{"compound": "C6H2Br4", "space_group": "P2_1/c, no. 14", "method": "rVV10", "remark": "doubtful", "hole effective mass (harmonic mean over directions) [m0]": 2.352}
{"compound": "MgMoN2", "space_group": "P63/mmc", "system": "+3% biaxial strain in the (0001) plane, other dimensions held", "method": "r²SCAN", "hole effective mass (harmonic mean over directions) [m0]": 0.399}
{"compound": "RbMg4Sb3", "space_group": "P4/mmm", "system": "+1% uniaxial strain along [001]", "method": "mTASK", "hole effective mass (harmonic mean over directions) [m0]": 0.593}
{"compound": "Ba2UAu2S5", "space_group": "C2/m, no. 12", "method": "r²SCAN", "remark": "doubtful: the cell isn't fully relaxed", "hole effective mass (harmonic mean over directions) [m0]": 0.843, "largest on-site spin moment [μ_B]": 1.970}
{"compound": "AuAlS2", "space_group": "R3m, no. 160", "method": "LDA", "hole effective mass (harmonic mean over directions) [m0]": 0.604, "median photon energy of the optical transitions [eV]": 4.259}
{"compound": "CsAsCl6", "space_group": "R-3m", "method": "r²SCAN", "remark": "doubtful", "hole effective mass (harmonic mean over directions) [m0]": 1.782}
{"compound": "C2H6Hg", "space_group": "P21/c", "system": "+2.25% shear strain between [001] and [010]", "method": "HLE17", "remark": "doubtful", "hole effective mass (harmonic mean over directions) [m0]": 3.195}
{"compound": "C12H16CdN2S8", "space_group": "C2/m, no. 12", "system": "biaxially strained by +1.6% in the (010) plane", "method": "r²SCAN+D3(BJ)", "remark": "doubtful", "hole effective mass (harmonic mean over directions) [m0]": 2.933}
{"compound": "Hf2Te3OCl4", "space_group": "Cm, no. 8", "method": "r²SCAN-L", "hole effective mass (harmonic mean over directions) [m0]": 1.975}
{"compound": "BaSrLa2CoTe2O12", "space_group": "R3, no. 146", "method": "r²SCAN", "remark": "doubtful", "hole effective mass (harmonic mean over directions) [m0]": 7.687}
{"compound": "Ag2SiSe3", "space_group": "Cmc2_1, no. 36", "method": "SCAN", "hole effective mass (harmonic mean over directions) [m0]": 0.871}
{"compound": "Ba3Ti2O7", "space_group": "Imm2, no. 44", "system": "biaxially strained by -2% in the (010) plane", "method": "SG4", "remark": "doubtful", "hole effective mass (harmonic mean over directions) [m0]": 0.755}
{"compound": "RbLiH2Br2Cl2", "space_group": "C2, no. 5", "method": "r²SCAN", "hole effective mass (harmonic mean over directions) [m0]": 1.795}
{"compound": "MgCd5S6", "space_group": "C222, no. 21", "method": "LDA", "hole effective mass (harmonic mean over directions) [m0]": 0.337}
{"compound": "SiSn", "space_group": "I-4, no. 82", "system": "biaxially strained by -0.8% in the (001) plane", "method": "r²SCAN", "hole effective mass (harmonic mean over directions) [m0]": 0.127, "energy relative to the unstrained structure [meV atom⁻¹]": 1.256, "direction-averaged in-plane stress σip (positive for tension) [GPa]": -0.938}
{"compound": "Na2TlNbO4", "space_group": "I-42m, no. 121", "method": "LDA", "hole effective mass (harmonic mean over directions) [m0]": 1.886, "C11 [GPa]": 109.3, "C12 [GPa]": 37.11, "C13 [GPa]": 39.31, "C33 [GPa]": 55.32}
{"compound": "Cd5HgS3Se3", "space_group": "P3m1", "method": "PBEsol+D3(BJ)", "remark": "doubtful: the gap is so narrow that the bands may be inverted", "hole effective mass (harmonic mean over directions) [m0]": 0.132}
{"compound": "CH6BF4N3", "space_group": "R3m, no. 160", "system": "under an applied pressure of 6 GPa", "method": "r²SCAN+D3(BJ)", "hole effective mass (harmonic mean over directions) [m0]": 2.590}
{"compound": "Li2ThBi2", "space_group": "P-3m1, no. 164", "system": "under an applied pressure of 1 GPa", "method": "r²SCAN", "hole effective mass (harmonic mean over directions) [m0]": 0.290}
{"compound": "NaAg3HfTe4", "space_group": "P-43m", "system": "+0.8% uniaxial strain along [001]", "method": "r²SCAN", "hole effective mass (harmonic mean over directions) [m0]": 0.511, "energy relative to the unstrained structure [meV atom⁻¹]": 0.177, "uniaxial tensile stress (negative in compression) [GPa]": 0.224}
{"compound": "Ta2MoO8", "space_group": "Cmm2", "system": "at 15 GPa", "method": "GGA-PBEsol", "hole effective mass (harmonic mean over directions) [m0]": 2.249}
{"compound": "LiLaO2", "space_group": "R-3m, no. 166", "method": "WC", "hole effective mass (harmonic mean over directions) [m0]": 0.984}
{"compound": "RbInI4O12", "space_group": "C2", "system": "+1% biaxial strain in the (001) plane", "method": "GLLB-SC", "remark": "doubtful", "hole effective mass (harmonic mean over directions) [m0]": 4.569}
{"compound": "C14H12F12I2N2", "space_group": "P-1, no. 2", "system": "under an applied pressure of 4 GPa", "method": "HISS", "remark": "doubtful", "hole effective mass (harmonic mean over directions) [m0]": 3.420}